Task: estimate the r2SCAN+rVV10 result for the band of the wag of CH2 bonded to C and N (mixed with the umbrella of CH3 bonded to C; 3 modes per cell) at the reacting site after the step N-H* + Hf(NEtMe)4 → N-Hf(NEtMe)3* + HNEtMe on NH₂/H-terminated Si(100)-(2×1) (one of each per dimer, all NH₂ on the same side of the dimer row) (1.2 nm² surface cell) (remark: the product may have lower forms).
Answer: share of the named motion in the band 54 %

Q: What does r2SCAN+rVV10 give for the band of the skeletal bend at C bonded to Mo and O (mixed with the skeletal bend at Mo bonded to five C and O; the 3rd highest in wavenumber of 4 such; one mode per cell) at the reacting site after the step Mo(CO)6 → Mo(CO)5* + CO on hydroxylated monoclinic HfO2(-111), with 2.3 terminal OH and 2.3 bridging OH per nm² (1.3 nm² cell) (remark: the product may have lower forms)?
A: The share of the named motion in the band is 38 %.

Task: estimate the r2SCAN+rVV10 result for the band of the bend of OH bonded to Ga (mixed with the bend of OH bonded to Ga and In; bend of OH bonded to two Zn; one mode per cell) at the reacting site after the step O-AlCl2* + H2O → O-AlCl(OH)* + HCl (earlier: AlCl3 monomer binds at O-H and loses Cl as HCl) on amorphous InGaZnO₄ with a surface OH density of 6.9 nm⁻² (1.2 nm² surface cell) (remark: one small patch, and a learned potential made the glass; noisy force constants; the product may have lower forms).
Answer: share of the named motion in the band 52 %

Q: What does r2SCAN+rVV10 give for the band of the bend of CH bonded to two C and Ru (mixed with the C-C stretch of CH bonded to two C and Ru; the 3rd highest in wavenumber of 5 such; 3 modes per cell) at the reacting site after the step O-H* + Ru(EtCp)2 → O-Ru(EtCp)* + EtCpH on hydroxylated α-Al2O3(0001), with 15.3 bridging OH per nm² (1.4 nm² cell) (remark: the product may have lower forms)?
A: The share of the named motion in the band is 60 %.

Task: estimate the r2SCAN+rVV10 result for the band of the bend of OH bonded to Si (mixed with the Si-O stretch of OH bonded to Si; motion of the slab's own bonds; the highest in wavenumber of 3 such; 2 modes per cell) at the reacting site before the step O-H* + O-Si(nPr)Cl2* → (O)2Si(nPr)Cl* + HCl (earlier: Si(nPr)Cl3 binds at O-H and loses Cl as HCl) on amorphous SiO₂ with a surface OH density of 4.1 nm⁻² (1.5 nm² surface cell) (remark: one small patch, and a learned potential made the glass).
Answer: share of the named motion in the band 39 %

Q: What does r2SCAN+rVV10 give for the band of the twist of SiH2 bonded to I and N (mixed with the bend of NH bonded to two Si; one mode per cell) at the reacting site after the step N-H* + SiH2I2 → N-SiH2I* + HI on (0001)-oriented β-Si₃N₄ with 6.0 NH₂ and 6.0 NH surface species per nm² (1.5 nm² surface cell) (remark: the product may have lower forms)?
A: The share of the named motion in the band is 23 %.

Task: estimate the r2SCAN+rVV10 result for the band of the wag of CH2 bonded to C and S (mixed with the rock of CH3 bonded to C; one mode per cell) at the reacting site after the step EtSH → SEt* + H* (EtSH dissociates at a bond to H) on bare (110)-oriented W (1.1 nm² surface cell) (remark: the product may have lower forms).
Answer: share of the named motion in the band 74 %

Task: estimate the r2SCAN+rVV10 result for the band of the skeletal bend at C bonded to O, Ru and W (mixed with the skeletal bend at C bonded to O and W; skeletal bend at W bonded to four C and four Ru; the higher in wavenumber of 2 such; one mode per cell) at the reacting site after the step W(CO)5* → W(CO)4* + CO* (earlier: W(CO)6 dissociates at its bond to CO) on bare (0001)-oriented Ru (1.0 nm² surface cell) (remark: the product may have lower forms).
Answer: share of the named motion in the band 22 %